Simulation summary

CaLa2Ga3 [P4/mmm]; r²SCAN; lightness (L*) 85; CIELAB a* -2; color parameter b* 5; C* 6
MgHfNiPt [F-43m]; r²SCAN; lightness (L*) 69; CIELAB a* 6; color parameter b* 0.00; C* 6
LaSnGe [Cmcm]; r²SCAN; lightness (L*) 79; CIELAB a* 5; color parameter b* 8; C* 10
CaAu2Ge2 [I4/mmm]; r²SCAN; lightness (L*) 73; CIELAB a* -2; color parameter b* -8; C* 9
MgPd2Au2 [C2/m]; r²SCAN; lightness (L*) 80; CIELAB a* 0.00; color parameter b* 5; C* 5
Y2Rh12Si7 [P-3]; r²SCAN; lightness (L*) 80; CIELAB a* 0.00; color parameter b* 4; C* 4
Sr2ZnSbO6 [I4/m]; r²SCAN; lightness (L*) 17; CIELAB a* 8; color parameter b* -15; C* 17
WNi4Pt4 [I4/mmm]; r²SCAN; lightness (L*) 87; CIELAB a* -1; color parameter b* 0.00; C* 1
LaPdPtAl [R3m]; r²SCAN; lightness (L*) 75; CIELAB a* 13; color parameter b* 2; C* 13
LaIrC2 [Amm2]; r²SCAN; lightness (L*) 72; CIELAB a* 2; color parameter b* 5; C* 5
Nb3N2 [R-3c]; r²SCAN; lightness (L*) 77; CIELAB a* 2; color parameter b* 2; C* 3
Co2TeSe3 [C2/m]; r2SCAN+rVV10; lightness (L*) 76; CIELAB a* -1; color parameter b* -1; C* 1